Calculated properties

1. SiSn (space group Pm-3m, cubic): PET-OMat-S (machine-learned potential) relative energy E$_{rel}$ (reference: Cm structure) 359.4 meV/atom
2. InAg$_{3}$ (space group Cmmm, orthorhombic): DFT-LDA (remark: doubtful: it includes the strain energy of another functional's geometry) relative energy E$_{rel}$ (reference: Cm structure) 72.65 meV/atom
3. SiO2 (space group P6222): MACE-MPA-0 (machine-learned potential) relative energy E$_{rel}$ (reference: Cm structure) 1.05 meV/atom
4. ZnMgO$_{2}$ (space group P3m1, trigonal): SevenNet-0 (machine-learned potential) relative energy E$_{rel}$ (reference: Cm structure) -2.35 meV/atom